H-terminated Si(110), reaction SiCl4(g) + H* → SiCl3* + HCl(g) (exchange with a surface group; the two bonds swap partners) at a surface Si atom, 1.25 nm² simulation cell by ωB97M-V//r²SCAN+rVV10 with a CCSD(T) cluster correction (remark: not checked against measurements) → precursor-state adsorption energy before reaction (negative = bound) -0.34 eV, reaction energy after desorption of the gaseous product, relative to the separated reactants 0.68 eV, energy of reaction from isolated reactants to adsorbed products, before any product desorbs 0.46 eV, desorption energy of the gaseous product 0.22 eV
α-cristobalite SiO<sub>2</sub>(101) with single silanols (one OH per surface Si) at 4.9 per nm², reaction Hf-O-H* + Hf(NMe2)4 → Hf-O-Hf(NMe2)3* + HNMe2 (next cycle's ligand exchange; following O-H* + HfCl4 → O-HfCl3* + HCl and then O-HfCl3* + H2O → O-HfCl2(OH)* + HCl and then O-HfCl2(OH)* + H2O → O-HfCl(OH)2* + HCl and then O-HfCl(OH)2* + H2O → O-Hf(OH)3* + HCl; the grafted Hf is bonded to one O and one OH of the surface), 1.63 nm² simulation cell by HSE06-D3(BJ)//r²SCAN+rVV10 (remark: not checked against measurements) → precursor-state adsorption energy before reaction (negative = bound) -2.02 eV, energy change from the separated reactants to the separated products, at the energetically preferred site found -1.67 eV
Si<sub>0.5</sub>Ge<sub>0.5</sub>(100)-(2×1), with one Cl on each dimer atom, etch step (*Si)2(*SiCl)GeCl + Cl2(g) → (*Si)2GeCl2 + *SiCl2 (Cl2 breaking the Ge-Si dimer bond), four-coordinate germanium site, initial bond distances 2.16 Å to chlorine and 2.40, 2.41 and 2.46 Å to silicon, 1.22 nm² cell by HSE06-D3(BJ)//r²SCAN+rVV10 (remark: not checked against measurements; one random arrangement of the alloy) → adsorption energy of the unreacted molecule (negative = exothermic) -0.20 eV, product energy with respect to the separated reactants -1.52 eV, energy of reaction at the most stable site found, referenced to the separated reactants -1.59 eV
clean Ge(001)-(2×1) surface, reaction Si2H6(g) → Si2H5* + H* (dissociative adsorption; Si2H5 goes to the Ge atom and H to the Ga atom) at the two atoms of one dimer (bare Ge and bare Ga), 2.56 nm² simulation cell by rev-vdW-DF2//r²SCAN+rVV10 (remark: not checked against measurements) → precursor-state adsorption energy before reaction (negative = bound) -0.46 eV, E<sub>rxn</sub> (product vs. separated reactants) -0.91 eV